First-principles data

Compound & Case & Method & Remark & Work function change upon coating [eV] \\
\hline
bare Au(111) & ordered monolayer of the carboxylic acid C3H6O2 (R-COOH → RCOO* + ½ H2, R = ethyl), 4.58 molecules per nm², 1 per cell & optB88-vdW on rev-vdW-DF2 geometries & this kind of calculation missed its lab check; such changes were mostly too negative; noisy by about 0.05 eV; without the herringbone reconstruction & -0.83 \\
Pt(111) (clean surface) & ordered monolayer of the alcohol C4H10O (R-OH → RO* + ½ H2, R = butyl), 3.75 molecules/nm², 1 per cell & optB88-vdW on rev-vdW-DF2 geometries & this kind of calculation missed its lab check; such changes were mostly too negative; noisy by about 0.05 eV & -0.97 \\
bare Al(111) & ordered monolayer of the alcohol C12H26O (R-OH → RO* + ½ H2, R = dodecyl), 4.15 molecules per nm², 2 per cell & optB88-vdW on rev-vdW-DF2 geometries & this kind of calculation missed its lab check; such changes were mostly too negative; noisy by about 0.05 eV; a thicker slab binds a little more weakly & -0.81 \\